First-principles data

According to r2SCAN meta-GGA, a neutral tellurium interstitial in PdTe2 (Pa-3) (Te-rich environment, 24 atoms per supercell) (remark: doubtful: it includes the strain energy of another functional's geometry) has a formation energy of 2.99 eV.